Computed values

Compound & Symmetry & System & Functional & Result \\
\hline
BiSnSbO6 & P-31c & - & r2SCAN meta-GGA & electronic permittivity 4.67; ionic permittivity 19.1; refractive index 2.16; birefringence 0.032; reflectance below the gap 0.135; electronic polarisability 16.2 Å³ per formula unit \\
TiOBr & No. 59 & 300 K & r²SCAN+U+rVV10 & median free path (heat carriers) 23 nm; median speed (heat carriers) 2.8 km/s; median lifetime (heat carriers) 8.3 ps \\
MgZnS2 & Pmc21 & - & r2SCAN meta-GGA & refractive indices for light polarised (along a) 2.130; refractive indices for light polarised (along b) 2.101; refractive indices for light polarised (along c) 2.132 \\
AuSmSb$_{2}$ & No. 129 & - & r2SCAN meta-GGA & plasma energy (a) 5.7 eV; plasma energy (c) 2.5 eV \\
Mn$_{5}$CoO$_{12}$ & No. 12 & 600 K & r²SCAN+U+rVV10 & lattice thermal conductivity within one 100 nm grain (a) 45 W/(m K); lattice thermal conductivity within one 100 nm grain (b) 42 W/(m K); lattice thermal conductivity within one 100 nm grain (c) 2.8 W/(m K) \\
ReSr$_{2}$LiN$_{4}$ & No. 11 & - & r2SCAN meta-GGA & rms displacement at 298 K (Re, a) 0.061 Å; rms displacement at 298 K (Re, b) 0.063 Å; rms displacement at 298 K (Re, c) 0.067 Å; rms displacement at 298 K (N, a) 0.088 Å; rms displacement at 298 K (N, b) 0.100 Å; rms displacement at 298 K (N, c) 0.090 Å \\
SnAuPr & No. 186 & mobile electrons & HSE06 hybrid DFT & Seebeck coefficient at 600 K (doping 1e+18 per cm³) -20 μV/K; Seebeck coefficient at 600 K (doping 1e+19 per cm³) -21 μV/K; Seebeck coefficient at 600 K (doping 1e+20 per cm³) -30 μV/K; Seebeck coefficient at 600 K (doping 1e+21 per cm³) -59 μV/K \\
Bi4Ru2O11 & P-1 & - & r2SCAN meta-GGA & rms displacement along one axis at 0 K (Bi) 0.032 Å; rms displacement along one axis at 0 K (Ru) 0.030 Å; rms displacement along one axis at 0 K (O) 0.060 Å \\
RhNiAs & No. 129 & free holes & HSE06 + spin-orbit coupling & Seebeck coefficient at 600 K (doping 1e+18 per cm³) -11 μV/K; Seebeck coefficient at 600 K (doping 1e+19 per cm³) -11 μV/K; Seebeck coefficient at 600 K (doping 1e+20 per cm³) -11 μV/K; Seebeck coefficient at 600 K (doping 1e+21 per cm³) -12 μV/K \\
AgTaO3 & R3c & electrons & HSE06 + spin-orbit coupling & Seebeck coefficient at 900 K (doping 1e+18 per cm³) -737 μV/K; Seebeck coefficient at 900 K (doping 1e+19 per cm³) -538 μV/K; Seebeck coefficient at 900 K (doping 1e+20 per cm³) -341 μV/K; Seebeck coefficient at 900 K (doping 1e+21 per cm³) -151 μV/K \\
MgCaSrSbAs & No. 36 & - & r²SCAN+rVV10 & rms displacement along one axis at 0 K (Sr) 0.047 Å; rms displacement along one axis at 0 K (Ca) 0.054 Å; rms displacement along one axis at 0 K (Mg) 0.059 Å; rms displacement along one axis at 0 K (Sb) 0.039 Å; rms displacement along one axis at 0 K (As) 0.045 Å \\
Sr2Bi2O2S3 & C2/m & - & r2SCAN meta-GGA & mean longitudinal polar phonon 32 meV \\
poitevinite (CuSO$_{4}$·H$_{2}$O) & - & - & r2SCAN meta-GGA & rms displacement at 298 K (Cu, a) 0.092 Å; rms displacement at 298 K (Cu, b) 0.103 Å; rms displacement at 298 K (Cu, c) 0.102 Å; rms displacement at 298 K (H, a) 0.151 Å; rms displacement at 298 K (H, b) 0.184 Å; rms displacement at 298 K (H, c) 0.154 Å \\
Ni5O8 & R-3m & at 300 K & r²SCAN+U & median free path (heat carriers) 79 nm; median speed (heat carriers) 4.1 km/s; median lifetime (heat carriers) 18 ps \\
SrCaO$_{4}$ & No. 5 & - & r2SCAN meta-GGA & electron Frohlich coupling 3.92; electron polaron binding 218 meV; hole Frohlich coupling 4.48; hole polaron binding 249 meV; mean longitudinal polar phonon 52 meV \\
Ta3S5 & P1 & - & r2SCAN meta-GGA & states at Fermi level with spin-orbit coupling 0.05 per eV per atom; cohesive energy with spin-orbit coupling 5.88 eV/atom \\